Formula, Space group, Case, Method, Remark, Result
Cd₃Zn₂S₄Te, "C2, #5", "Au substitutional on Cd (AuCd) (site 1 of 3), 1 of 9 replaced", GGA-PBEsol, doubtful, net μ_spin per cell 0.500 μB; largest atomic spin magnetic moment 0.085 μB
MnHfAs2, P-3m1, "neutral C interstitial, 32-atom cell", r²SCAN, doubtful, net μ_spin per cell 32.54 μB